With DFT (r2SCAN), we obtain for an O vacancy near the interface of HfO2 on Si(001) (6.6 Å into the amorphous HfO2 from interface 2, the lower (001) face of Si against HfO2, at a site bonded to 3 Hf) (remark: one site in one model; shallow levels aren't counted; a lower structure may be missing) a stable charge across the gap of Si of 2 e.
Calculations on a Si dangling bond (backed by three Si, a model of the Pb1 centre) with P in place of the Si near the interface of (001) silicon with a Si4O5N2 overlayer (distance from interface 2 into the Si: 1.1 Å) with TASK (remark: one site in one model; shallow levels aren't counted) yield a stable charge across the gap of Si of 0.00 e.
Calculations on a Si dangling bond (backed by three O) with B in place of the Si near the interface of SiO2 on Si(110) (at a depth of 4.3 Å in amorphous SiO2 from interface 2) with DFT (r2SCAN) (remark: one site in one model; shallow levels aren't counted) yield a stable charge across the gap of Si of 0.00 e.
Calculations on a Si dangling bond (backed by three Si) with added H near the interface of Al2O3 on Si(001) (0.6 Å into the Si from interface 2, the lower (001) face of Si against Al2O3) with HISS (remark: one site in one model; shallow levels aren't counted; a lower structure may be missing) yield a stable charge across the gap of Si of 0.00 e.
With HISS, we obtain for a dangling bond on nitrogen bridging two silicon atoms, with hydrogen introduced, near the interface of a Si3N4 film on (001)-oriented Si (at a depth of 0.4 Å in amorphous Si3N4 from interface 1) (remark: one site in one model; shallow levels aren't counted; a lower structure may be missing) a stable charge across the gap of Si of 0.00 e.
Calculations on interstitial O near the interface of HfO2/SiO2 on Si(001) (1.4 Å into the amorphous SiO2 from interface 1, the upper (001) face of Si against SiO2, bonded to 2 Si at charge 0) with TASK (remark: one site in one model; shallow levels aren't counted; the defect moves or rebonds away from this site) yield a stable charge across the gap of Si of 0.00 e.
With HISS, we obtain for an N vacancy near the interface of Si2N2O on Si(001) (0.4 Å into the Si from interface 2, at a site bonded to 3 Si) (remark: one site in one model; shallow levels aren't counted) a stable charge across the gap of Si of 1 e.